* Pd (001) deposited on B-terminated TiB2 (0001) (aluminium diboride type): r2SCAN+rVV10 separation between the metal and substrate slabs 1.76 Å
* Au (001) deposited on TiO2 (101) (anatase structure): r2SCAN+rVV10 separation between the metal and substrate slabs 2.38 Å
* Pd (001) deposited on ZrO2 (101) (tetragonal zirconia structure): r2SCAN+rVV10 separation between the metal and substrate slabs 1.73 Å
* Al (001) deposited on BeAl2O4 (101) (olivine type): r2SCAN+rVV10 separation between the metal and substrate slabs 1.11 Å
* Re(0001) on HfO2(101) (tetragonal zirconia structure): r2SCAN+rVV10 separation between the metal and substrate slabs 1.65 Å
* Pt3Sn (111) deposited on CaMoO4 (112) (scheelite type): r2SCAN+rVV10 separation between the metal and substrate slabs 1.60 Å
* W(110) on MgAl2O4(001) (spinel structure): r2SCAN+rVV10 separation between the metal and substrate slabs 2.37 Å
* Ti (0001) deposited on ZrO2 (110) (polar orthorhombic hafnia structure): r2SCAN+rVV10 separation between the metal and substrate slabs 1.52 Å
* Cu3Au (111) deposited on CaTiO3 (100) (orthorhombic perovskite type): r2SCAN+rVV10 separation between the metal and substrate slabs 2.00 Å
* Pd(111) on TaSi2(10−11) (C40 structure): r2SCAN+rVV10 separation between the metal and substrate slabs 1.59 Å
* Pt(111) on CaF2(110) (fluorite structure): r2SCAN+rVV10 separation between the metal and substrate slabs 2.72 Å
* Re(0001) on AlN(11−20) (wurtzite structure): r2SCAN+rVV10 separation between the metal and substrate slabs 2.13 Å
* Ag (111) deposited on CdF2 (111) (fluorite type): r2SCAN+rVV10 separation between the metal and substrate slabs 2.34 Å
* Pt(001) on SrF2(111) (fluorite structure): r2SCAN+rVV10 separation between the metal and substrate slabs 2.35 Å
* Mo (110) deposited on VC (110) (rock salt type): r2SCAN+rVV10 separation between the metal and substrate slabs 1.59 Å
* TiN (001) deposited on Si-terminated La2SiO5 (010) (X1 oxyorthosilicate type): r2SCAN+rVV10 separation between the metal and substrate slabs 1.95 Å